As measured, BeSiN2 (Pna21) has a density of 3.24 g/cm³ (298 K, X-ray). Calculations on orthorhombic BeSiN2 with DFT-r2SCAN yield a density of 3.24 g/cm³, a formation energy ΔEcp relative to the most competing phases of -143 meV atom⁻¹ and an E_coh of 5.91 eV atom⁻¹.

Calculations on CoLa3 (space group Pnma) with DFT-PBEsol yield a density of 7.17 g/cm³, a formation energy ΔEcp relative to the most competing phases of 1 meV atom⁻¹ and a density of states at the Fermi energy of 1.24 per eV per atom.

Calculations on Na10O3Cl4 (space group I4/mmm) with DFT-r2SCAN yield a density of 2.21 g/cm³, a formation energy ΔEcp relative to the most competing phases of 11 meV atom⁻¹ and an E_coh of 3.13 eV atom⁻¹.

Calculations on Sc2CaH7 (space group I4/mmm) with DFT-r2SCAN yield a density of 2.51 g/cm³, a formation energy ΔEcp relative to the most competing phases of 10 meV atom⁻¹, an E_coh of 3.31 eV atom⁻¹ and a density of states at the Fermi energy of 0.13 per eV per atom.